Calculated properties

| crystal | space group | case | method | remark | result |
|---|---|---|---|---|---|
| Ru4Ni5 | I4/mmm, #139 | on the lattice of Fe4Ni5 | r2SCAN | - | ⟨dNN⟩ 2.483 Å; ⟨d⟩ from the Ru site to its 12 NNs 2.517 Å |
| CoPd3GeSi3 | Pm, #6 | - | WC | doubtful: it includes the strain energy of another functional's geometry | formation enthalpy -0.5 eV atom⁻¹ |